Q: What does HSE06 give for rhombohedral Ta2MoN3 [R32, #155] (+2% uniaxial strain along [0001])?
A: The volume is 10.5 Å³ per atom.

Task: estimate the rev-vdW-DF2 result for TiSnS4 [P-3m1] (+0.75% biaxial strain in the (0001) plane).
Answer: energy relative to the unstrained cell 1.072 meV/atom and mean in-plane stress, positive in tension 1.144 GPa

Task: estimate the HSE06 result for tetragonal Cs2SrMgBi2 [P-4m2, #115].
Answer: elastic constant C33 22.87 GPa, elastic constant C44 5.84 GPa, Poisson's ratio (Hill average) 0.270, longitudinal speed of sound in a polycrystal 2.352 km/s, transverse speed of sound in a polycrystal 1.321 km/s and elastic Debye temperature 123.6 K

Task: estimate the PBEsol+D3(BJ)+U result for trigonal Cd2Zn4SeTe5 [P3m1, #156].
Answer: hole mass (harmonic mean over directions) 0.206 m_e

Q: What does PET-OMat-S (machine-learned potential) give for rhombohedral CaAgZn2 [R-3m, #166]?
A: The energy of formation is -0.21 eV per atom.

Q: What does PBEsol+D3 give for KMg4P3 [R-3m] (remark: without LO-TO splitting)?
A: The top optical phonon is 405 cm⁻¹.

Task: estimate the LDA result for orthorhombic TiSi2C3 [Imm2, #44] (remark: doubtful: it includes the strain energy of another functional's geometry).
Answer: energy of formation -0.08 eV per atom

Q: What does SevenNet-0 (machine-learned potential) give for cubic Rb2LiIrO6 [Fm-3m, #225]?
A: The shear modulus (Hill average) is 13.54 GPa, the Young's modulus (Hill average) is 37.53 GPa, the elastic constant C11 is 57.50 GPa, the elastic constant C12 is 53.13 GPa, the elastic constant C44 is 35.36 GPa and the Poisson's ratio (Hill average) is 0.385.

Task: estimate the PBEsol result for A15 V3Ir.
Answer: density of states within about 0.4 eV of the Fermi level 0.804 states/eV per atom and highest zone-centre vibration of the computed cell 333.8 cm⁻¹

Q: What does PBEsol give for orthorhombic Cu2HgGeSe2Te2 [Fmm2, #42] (-0.8% biaxial strain in the (010) plane)?
A: The density of states within about 0.2 eV of the Fermi level is 0.087 states/eV per atom, the energy relative to the unstrained cell is 0.996 meV/atom and the mean in-plane stress, positive in tension is -0.812 GPa.

Q: What does HSE06 give for monoclinic Na2ScSbTe4 [P2/m, #10]?
A: The theoretical smallest direct gap is 1.588 eV.

Q: What does BEEF-vdW give for Mo2RuCu [Fm-3m]?
A: The density of states within about 0.2 eV of the Fermi level is 1.392 states/eV per atom, the mean Fermi velocity is 2.979 10⁵ m/s, the Drude plasma energy (mean over directions) is 5.525 eV and the resistivity times mean free path, ρλ (mean over directions) is 6.291 10⁻¹⁶ Ω m².

Task: estimate the HSE06 result for tetragonal CsRb2KH4 [P4/mmm, #123] (-1.5% biaxial strain in the (001) plane).
Answer: strain normal to the (001) plane 0.560 %

Q: What does GFN1-xTB (tight binding) give for Pb6HgSe7 [I4/mmm] (remark: without LO-TO splitting)?
A: The top optical phonon is 181 cm⁻¹.

Task: estimate the WC result for TaAgNiCu [I-4m2] (on the lattice of TaRhNiCu).
Answer: density of states within about 0.2 eV of the Fermi level 1.005 states/eV per atom, mean Fermi velocity 1.891 10⁵ m/s and largest spin moment on one atom 0.000 μB

Task: estimate the HSE06 result for TiSi [Cmcm].
Answer: volume 14.6 Å³ per atom